MgAl2Te4 (P-42m) / rMGGAC / theoretical direct band gap 2.571 eV
YCuInAl4 (P4/mmm) / GGA-PBEsol / formation energy from the elements -0.3 eV atom⁻¹
orthorhombic RuB2, +1.5% [001]/[100] shear strain / r²SCAN / lowest zone-centre optic mode frequency (negative when imaginary) 139.7 cm-1
Rh5CuAl4 (P4/mmm) / HSE / average DOS within approximately ±0.2 eV of the Fermi level 0.195 states/eV per atom
Tl3OI (Pm-3m) / LDA / V/N 28 A^3/atom
CuAu-ordered Ga2PAs / AM05 / V/N 21 A^3/atom
Ti2HgCl4 (C2/m), at 0.5 GPa / HISS+SOC / theoretical direct band gap 0.953 eV
CaZrGeO5 (P-1) / GGA-PBEsol / theoretical bandgap 3.8 eV
InGa2N3 (Imm2), +2% biaxial strain in the (100) plane / DD-PBE0 / theoretical direct band gap 1.185 eV
K2AuCoO4 (Pm) / r2SCANh / theoretical bandgap 3.3 eV
Sr2Lu2Cu2Se3S3 (Cm), uniaxially strained by +1.5% along [010] / r²SCAN / lowest zone-centre optic mode frequency (negative when imaginary) 52.32 cm-1 / mean high-frequency relative permittivity 6.372 / isotropically averaged refractive index n(λ → ∞) 2.524
Hg7S5Te2 (R3m) / Stillinger-Weber (force field) / V/N 27 A^3/atom
NaCaYF6 (P3) / GGA-PBEsol / low-frequency dielectric constant 9
Cd5ZnSSe5 (R3) / r²SCAN / electron effective mass m* 0.11 m₀
Pd (Fm-3m), -0.75% biaxial strain in the (111) plane / LDA / average DOS within approximately ±0.2 eV of the Fermi level 2.238 states/eV per atom / mean carrier speed at the Fermi energy 2.933 10⁵ m/s / Drude ħω_p (rms average over x, y and z) 7.406 eV / ħω_p,ab 7.533 eV / ħω_p,c 7.146 eV / product of resistivity and electron mean free path, averaged over directions 4.027 10⁻¹⁶ Ω m²; vs expt.: unstrained Pd (Fm-3m): plasma energy 5.5 eV, plasma energy 6.5 eV (crystalline, Drude range up to 0.16 eV, damping 0.16 eV, optical)
Ga4SiGeS2 (I-4) / LDA (remark: doubtful: it includes the strain energy of another functional's geometry) / formation energy referenced to the I-42d phases of Ga2GeS and Ga2SiS 0.275 meV per atom
NbAuLi (Cmme), in the NbAuAg lattice / r²SCAN / lowest zone-centre optic mode frequency (negative when imaginary) 38.43 cm-1
Tl2SrPb2Se4 (C2/m), in the Cs2SrPb2Se4 lattice / LDA / theoretical bandgap 1.2 eV
GeSn8C (R3m) / HSE / V/N 30 A^3/atom
BaMg2O3 (Immm), 12 GPa / r2SCAN+D3(BJ) (remark: without LO-TO splitting) / highest-frequency Γ mode without LO–TO splitting 628 cm-1
Ba2SrCaS4 (P2/m) / TPSS / theoretical bandgap 2.3 eV
Ag3Al (Cmmm) / r²SCAN / average DOS within approximately ±0.2 eV of the Fermi level 0.250 states/eV per atom / mean carrier speed at the Fermi energy 10.51 10⁵ m/s / Drude ħω_p (rms average over x, y and z) 7.837 eV / product of resistivity and electron mean free path, averaged over directions 10.22 10⁻¹⁶ Ω m²
CsK3RbF5 (Cm) / r²SCAN / V/N 21 A^3/atom
Zr3Nb5Pd2 (Amm2) / PET-MAD-S 1.6 (machine-learned potential) / Voigt–Reuss–Hill shear modulus 23.90 GPa / VRH-averaged elastic modulus E 67.12 GPa / highest Gamma-point phonon wavenumber of the calculated cell 210.6 cm-1 / Poisson's ratio ν_H in the Hill approximation 0.405 / longitudinal wave velocity of the polycrystalline aggregate 4.197 km s⁻¹ / polycrystalline transverse sound velocity 1.681 km s⁻¹
PbHgBr2I2 (C2/m) / HSE06+D3(BJ) / theoretical direct band gap 2.645 eV / harmonic mean of the directional hole effective masses 0.585 m₀
rhombohedral MoS2 / rSCAN / theoretical direct band gap 1.913 eV
KAlSe2 (I4/mcm) / r²SCAN / formation energy from the elements -1.3 eV atom⁻¹
Zr4CdAg (P4/mmm) / HSE / average DOS within approximately ±0.2 eV of the Fermi level 0.551 states/eV per atom
HfRuGa5 (P4/mmm) / PBEsol+DMFT / theoretical bandgap 0.0 eV
CsAgHfF6 (P312) / EV93 / mean high-frequency relative permittivity 2.029 / isotropically averaged refractive index n(λ → ∞) 1.425 / optical birefringence (extraordinary minus ordinary) -0.045
Ga3Al2P2Sb3 (R3m), +2.25% shear strain between [11-20] and [1-100] / GGA-PBEsol / lowest zone-centre optic mode frequency (negative when imaginary) 34.48 cm-1
Ga4Se3S (P63mc) / DD-r2SCANH / theoretical direct band gap 2.352 eV